Q: What does r2SCAN give for YFeN2 in Pnma, no. 62?
A: The computed E_g is 0.5 eV.

Q: What does r2SCAN give for CaAuGaO4 in P21/c, no. 14?
A: The computed E_g is 1.6 eV.

Q: What does r²SCAN+rVV10 give for Rh3SbTe5 in Pm, no. 6?
A: The computed E_g is 0.0 eV.

Task: estimate the r2SCAN result for BeGa2Te2 in I41/amd.
Answer: computed E_g 1.4 eV

Q: What does r²SCAN+rVV10 give for Ge2TeS6 in P21, no. 4?
A: The computed E_g is 1.2 eV.

Task: estimate the HSE06 result for Ba5Ti2Tc2O13 in Cmcm, no. 63.
Answer: computed E_g 2.0 eV

Q: What does r2SCAN give for Cu4ZnO3 in P63/mmc, no. 194?
A: The computed E_g is 0.0 eV.

Q: What does r²SCAN+U give for Ni2PtF6 in P42/mnm, no. 136?
A: The computed E_g is 1.9 eV.

Q: What does HSE06 give for Ba4Mn2TiSbO11 in I41md, no. 109?
A: The computed E_g is 1.5 eV.

In the lab, TiO2 (phase not stated) shows a band gap of 3.01 eV.
Q: What does r2SCAN give for TiO2 in C2, no. 5?
A: The computed E_g is 3.2 eV.

Q: What does r2SCAN give for Cu3GaO6 in C2/m, no. 12?
A: The computed E_g is 0.0 eV.

Q: What does optB86b-vdW give for Ga2GeSi2Te3 in P-3m1, no. 164?
A: The computed E_g is 0.1 eV.